First-principles data

BEEF-vdW + harmonic transition-state theory on rescaled rev-vdW-DF2 geometries and vibrations gives migration of atomic hydrogen into the Rh(211) stepped surface (without tunnelling corrections, from the most favourable site in the first 2.15 Å below the surface to the most favourable one 2.15–4.3 Å deep, 1.4 H atoms/nm²) (remark: the same calculation in rev-vdW-DF2 missed its lab check) a log10 of the rate coefficient in 1/s at 200 °C of 6.9, a log10 of the rate coefficient in 1/s at 300 °C of 7.9 and a log10 of the rate coefficient in 1/s at 400 °C of 8.7.

BEEF-vdW + harmonic transition-state theory on rescaled rev-vdW-DF2 geometries and vibrations gives near-surface diffusion of atomic N into the Ru(10-11) slab (7 N adatoms per cell (10.6 per nm²), the least tightly bound one going from its lowest-energy adsorbed state to its lowest-energy absorbed state up to 2.15 Å deep, the rest staying on the surface) (remark: not checked against measurements; metastable, as a structure with two adatoms bonded lies lower; the highest saddle may be that of a move along the surface) a log10 of the rate coefficient in 1/s at 200 °C of -2.3, a log10 of the rate coefficient in 1/s at 300 °C of 0.3 and a log10 of the rate coefficient in 1/s at 400 °C of 2.2.

r2SCAN+rVV10 + harmonic transition-state theory on rescaled rev-vdW-DF2 geometries and vibrations gives outward diffusion of B at the Mo/Si-terminated tetragonal MoSi2(110) surface (boron at 1.9 atoms/nm², resurfacing from the most favorable site at most 2.15 Å deep to the most favorable surface site) (remark: not checked against measurements; metastable, as a structure with a displaced host atom lies lower; the highest saddle may be that of a move along the surface; the saddle leads to a state with a displaced host atom) a log10 of the rate coefficient in 1/s at 200 °C of 11.1, a log10 of the rate coefficient in 1/s at 300 °C of 11.4 and a log10 of the rate coefficient in 1/s at 400 °C of 11.7.

BEEF-vdW + harmonic transition-state theory on rescaled rev-vdW-DF2 geometries and vibrations gives inward diffusion of H at the Si/Ti-terminated C54-TiSi2(131) surface (axes a < b < c, the most weakly bound atom of an adsorbed layer of 9.5 H atoms/nm² (7 per cell), with the others left on the surface, from its most stable site on the surface to that up to 2.15 Å deep, no tunneling) (remark: not checked against measurements) a log10 of the rate coefficient in 1/s at 200 °C of 2.4, a log10 of the rate coefficient in 1/s at 300 °C of 4.3 and a log10 of the rate coefficient in 1/s at 400 °C of 5.6.

r2SCAN+rVV10 + harmonic transition-state theory on rescaled rev-vdW-DF2 geometries and vibrations predicts that penetration of atomic oxygen into the scandium-terminated (010) surface of ScSi (axes c < a < b, 1.7 O atoms/nm², from the most stable surface site to the most stable site within 2.15 Å below the surface) (remark: not checked against measurements; run without spin, though it may be magnetic) has a log10 of the rate coefficient in 1/s at 200 °C of -11.8, a log10 of the rate coefficient in 1/s at 300 °C of -7.5 and a log10 of the rate coefficient in 1/s at 400 °C of -4.5.

RPBE + harmonic transition-state theory on rescaled rev-vdW-DF2 geometries and vibrations predicts that outward nitrogen transport at the (111)-oriented molybdenum surface (most weakly bound atom of a 5.8 atoms/nm² N adlayer (3 per cell), the rest remaining adsorbed, from its most stable site at a depth of 2.15–4.3 Å to its most stable subsurface site within 2.15 Å of the surface) (remark: not checked against measurements) has a log10 of the rate coefficient in 1/s at 200 °C of 0.2, a log10 of the rate coefficient in 1/s at 300 °C of 2.4 and a log10 of the rate coefficient in 1/s at 400 °C of 4.0.